Calculations on Ni₃Pt₂ (space group #2) with r²SCAN yield a G of 86.3 GPa, a Young's modulus E of 229 GPa, a negative ratio of transverse to axial strain of 0.33, a density ρ of 14.8 g/cc, a bulk modulus −V(∂P/∂V) of 219 GPa and a universal elastic anisotropy (A_U) of 0.61.

With r2SCAN+rVV10, we obtain for C9H11ClN6O2 (space group P21) an electron effective mass along the b axis of 1.5 m_e and an electron effective mass along a of 41 m_e.

With r²SCAN, we obtain for CaRhZnSi₂ (space group #119) a Bader partial charge averaged over Ca sites of 1.39 e, a Bader partial charge averaged over Rh sites of -1.02 e, a Bader partial charge averaged over Zn sites of 0.12 e and a Bader partial charge averaged over Si sites of -0.25 e.

With r²SCAN, we obtain for La₂Mg₄IrPd (space group #38) an imaginary dielectric function ε_2 (interband only) at 0.5 eV of 63, an imaginary dielectric function ε_2 (interband only) at 0.75 eV of 47, an imaginary dielectric function ε_2 (interband only) at 1 eV of 28, an imaginary dielectric function ε_2 (interband only) at 1.25 eV of 25, an imaginary dielectric function ε_2 (interband only) at 1.5 eV of 23 and an imaginary dielectric function ε_2 (interband only) at 2 eV of 18.

Calculations on Y₂Au₂Al (space group #127) with r²SCAN yield a cell volume per atom of 22.6 Å³/atom.

Calculations on Li3Sc2PuTe6 (space group C2/m) with r2SCAN+rVV10 yield a mean Li Bader volume of 4.2 Å^3, a mean Sc Bader volume of 11.9 Å^3, a mean Pu Bader volume of 22.5 Å^3 and a mean Te Bader volume of 44.3 Å^3.

With r²SCAN, we obtain for SrCuAu4In2 (space group R-3m) a C_abs/V of a small sphere in water (400–700 nm) of 19 μm²/μm³ and a C_abs/V of a small sphere in water (700–1350 nm) of 2.9 μm²/μm³.

Calculations on BaPuN₂ (space group #194) with r²SCAN yield a magnitude of the Pu spin magnetic moment with spin-orbit coupling of 3.55 μ_B, a magnitude of the N spin magnetic moment with spin-orbit coupling of 0.18 μ_B and a net spin magnetic moment including spin–orbit interaction of 3.85 μB per formula unit.